First-principles data

a-In–Ga–Zn–O with cation ratio In:Ga:Zn = 2:1:1, O atom (bonded to 1 In, 1 Ga and 1 Zn; 2.74 Å from the defect) at an O vacancy (charge +2; the missing O was bonded to 4 In; nearest metals In at 2.1 Å, In at 2.2 Å, In at 2.6 Å, In at 2.9 Å and In at 3.5 Å); r2SCAN (remark: not checked against measurements; a learned potential made the glass; without the cell's charged background, about 0.2 eV higher per unit of positive charge; with the core hole its sign may differ); initial-state O 1s core-level shift (CLS) from the mean O binding energy in the defect-free film: -0.23 eV; defect-induced initial-state shift in the O 1s binding energy of the same atom: 0.02 eV
low-density amorphous InGaZnO<sub>4</sub> (5.24 g/cm³), O atom (bonded to 2 Ga and 1 Zn; 3.34 Å from the defect) at interstitial H (charge +1; as a hydroxyl; nearest metals In at 2.4 Å, In at 2.6 Å, Ga at 2.9 Å, Ga at 3.0 Å and Zn at 3.2 Å); r2SCAN (remark: not checked against measurements; a learned potential made the glass; without the cell's charged background, about 0.2 eV higher per unit of positive charge; with the core hole its sign may differ); initial-state O 1s core-level shift (CLS) from the mean O binding energy in the defect-free film: 0.04 eV; defect-induced initial-state shift in the O 1s binding energy of the same atom: 0.46 eV
a-In–Ga–Zn–O with cation ratio In:Ga:Zn = 1:1:2, O atom (bonded to 1 In and 2 Ga; to 1 In, 2 Ga and 1 Zn without the defect; 3.76 Å from the defect) at interstitial H (charge +1; as a hydroxyl; nearest metals Zn at 2.6 Å, In at 2.6 Å, In at 2.8 Å, Zn at 2.8 Å and Ga at 3.0 Å); r2SCAN (remark: not checked against measurements; a learned potential made the glass; without the cell's charged background, about 0.2 eV higher per unit of positive charge; with the core hole its sign may differ); initial-state O 1s core-level shift (CLS) from the mean O binding energy in the defect-free film: -0.18 eV; defect-induced initial-state shift in the O 1s binding energy of the same atom: -0.32 eV
a-In–Ga–Zn–O with cation ratio In:Ga:Zn = 3:1:2, O atom (bonded to 2 In, 1 Ga and 1 Zn; to 2 In and 1 Ga without the defect; 2.58 Å from the defect) at an O vacancy holding one H (charge +1; as H on metal; the missing O was bonded to 2 In, 1 Ga and 1 Zn; nearest metals Zn at 1.8 Å, In at 2.0 Å, In at 2.1 Å, Ga at 2.8 Å and Ga at 3.5 Å); r2SCAN (remark: not checked against measurements; a learned potential made the glass; without the cell's charged background, about 0.2 eV higher per unit of positive charge; with the core hole its sign may differ); initial-state O 1s core-level shift (CLS) from the mean O binding energy in the defect-free film: 0.00 eV; defect-induced initial-state shift in the O 1s binding energy of the same atom: 0.18 eV
amorphous In-Ga-O with In:Ga = 1:5, O atom (bonded to 1 In and 2 Ga; 3.22 Å from the defect) at an O vacancy (charge 0; the missing O was bonded to 1 In and 2 Ga; nearest metals In at 1.5 Å, Ga at 1.8 Å, Ga at 2.5 Å, Ga at 3.4 Å and Ga at 3.7 Å); r2SCAN (remark: not checked against measurements; a learned potential made the glass; with the core hole its sign may differ); initial-state O 1s core-level shift (CLS) from the mean O binding energy in the defect-free film: -0.15 eV; defect-induced initial-state shift in the O 1s binding energy of the same atom: -0.16 eV
a-In–Ga–Zn–O with cation ratio In:Ga:Zn = 2:2:1, O atom (neighbours Zn at 1.91 Å (which has 4 O), Ga at 1.95 Å (6 O), Ga at 1.97 Å (4 O); 2.42 Å from the defect) at interstitial H (charge -1; as H on metal; nearest metals In at 1.8 Å, Ga at 1.9 Å, Zn at 3.3 Å, In at 3.4 Å and In at 3.4 Å); r2SCAN (remark: not checked against measurements; a learned potential made the glass; usually not the lowest form at this charge; includes a lasting rearrangement of the glass; without the cell's charged background, about 0.2 eV higher per unit of positive charge; with the core hole its sign may differ); initial-state O 1s core-level shift (CLS) from the mean O binding energy in the defect-free film: -0.43 eV; defect-induced initial-state shift in the O 1s binding energy of the same atom: -0.59 eV
a-In–Ga–Zn–O with cation ratio In:Ga:Zn = 4:1:1, O atom (bonded to 3 In and 1 Zn; 3.13 Å from the defect) at interstitial H (charge -1; as a hydroxyl; nearest metals In at 2.3 Å, Zn at 2.4 Å, In at 2.6 Å, In at 2.7 Å and In at 3.4 Å); r2SCAN (remark: not checked against measurements; a learned potential made the glass; it may ionize in a larger cell; metals trap two of the electrons, and in HSE06 such forms are almost never as stable as charge +1; includes a lasting rearrangement of the glass; without the cell's charged background, about 0.2 eV higher per unit of positive charge; with the core hole its sign may differ); initial-state O 1s core-level shift (CLS) from the mean O binding energy in the defect-free film: -0.22 eV; defect-induced initial-state shift in the O 1s binding energy of the same atom: -0.06 eV
amorphous In-Zn-O with In:Zn = 1:1, O atom (bonded to 2 In and 2 Zn; 2.78 Å from the defect) at an O vacancy (charge 0; the missing O was bonded to 1 In and 3 Zn; nearest metals Zn at 1.4 Å, Zn at 1.8 Å, Zn at 1.9 Å, In at 2.3 Å and Zn at 3.0 Å); r2SCAN (remark: not checked against measurements; a learned potential made the glass; with the core hole its sign may differ); initial-state O 1s core-level shift (CLS) from the mean O binding energy in the defect-free film: 0.16 eV; defect-induced initial-state shift in the O 1s binding energy of the same atom: 0.21 eV
amorphous In-Zn-O with In:Zn = 2:1, O atom (bonded to 3 In and 1 Zn; 3.64 Å from the defect) at an O vacancy (charge +2; the missing O was bonded to 3 In; nearest metals In at 2.2 Å, In at 2.2 Å, In at 2.8 Å, In at 3.3 Å and In at 3.6 Å); r2SCAN (remark: not checked against measurements; a learned potential made the glass; includes a lasting rearrangement of the glass; without the cell's charged background, about 0.2 eV higher per unit of positive charge; with the core hole its sign may differ); initial-state O 1s core-level shift (CLS) from the mean O binding energy in the defect-free film: 0.55 eV; defect-induced initial-state shift in the O 1s binding energy of the same atom: 0.31 eV
a-In–Ga–Zn–O with cation ratio In:Ga:Zn = 3:1:1, O atom (bonded to 1 In and 3 Zn; to 2 In and 2 Zn without the defect; 3.89 Å from the defect) at interstitial H (charge +1; as a hydroxyl; nearest metals Zn at 2.4 Å, Zn at 2.4 Å, In at 2.6 Å, Zn at 2.8 Å and Zn at 2.9 Å); r2SCAN (remark: not checked against measurements; a learned potential made the glass; without the cell's charged background, about 0.2 eV higher per unit of positive charge; with the core hole its sign may differ); initial-state O 1s core-level shift (CLS) from the mean O binding energy in the defect-free film: 0.27 eV; defect-induced initial-state shift in the O 1s binding energy of the same atom: 0.38 eV
amorphous Ga<sub>2</sub>O<sub>3</sub>, O atom (bonded to 3 Ga; to 2 Ga without the defect; 3.66 Å from the defect) at interstitial H (charge -1; as a hydroxyl; nearest metals Ga at 2.6 Å, Ga at 2.6 Å, Ga at 2.8 Å, Ga at 2.9 Å and Ga at 3.1 Å); r2SCAN (remark: not checked against measurements; a learned potential made the glass; metals trap two of the electrons, and in HSE06 such forms are almost never as stable as charge +1; includes a lasting rearrangement of the glass; without the cell's charged background, about 0.2 eV higher per unit of positive charge; with the core hole its sign may differ); initial-state O 1s core-level shift (CLS) from the mean O binding energy in the defect-free film: -0.53 eV; defect-induced initial-state shift in the O 1s binding energy of the same atom: 0.00 eV
amorphous In-Ga oxide (In:Ga = 1:2), O atom (bonded to 3 Ga; 3.86 Å from the defect) (the lower in shift of 2 such) at interstitial H (charge -1; as H on metal; nearest metals Ga at 1.5 Å, In at 3.0 Å, In at 3.0 Å, Ga at 3.1 Å and Ga at 3.2 Å); r2SCAN (remark: not checked against measurements; a learned potential made the glass; usually not the lowest form at this charge; without the cell's charged background, about 0.2 eV higher per unit of positive charge; with the core hole its sign may differ); initial-state O 1s core-level shift (CLS) from the mean O binding energy in the defect-free film: 0.00 eV; defect-induced initial-state shift in the O 1s binding energy of the same atom: -0.04 eV